Simulation summary

formula  space group  method  remark  mean clamped-ion dielectric constant  isotropic average of the lattice thermal conductivity tensor at 300 K [W m⁻¹ K⁻¹]  lattice thermal conductivity perpendicular to the c axis at 300 K [W m⁻¹ K⁻¹]  lattice thermal conductivity κL along c at 300 K [W m⁻¹ K⁻¹]  κl,avg (300 K, no isotope scattering) [W m⁻¹ K⁻¹]  direction-averaged n(0)
GaBP2  P3m1  PBEsol  doubtful  10.52  54.01  59.16  43.70  57.05  3.244